Computed values

Ru diffusion along the Σ11 symmetric tilt grain boundary of fcc Rh with boundary plane (113) and tilt axis [1$\bar{1}$0]
functional: r2SCAN
remark: this method missed its lab check; not relaxed in its magnetic state
migration barrier of the pair of substitutional Ru and a vacancy on Rh sites (along [33-2]): 1.97 eV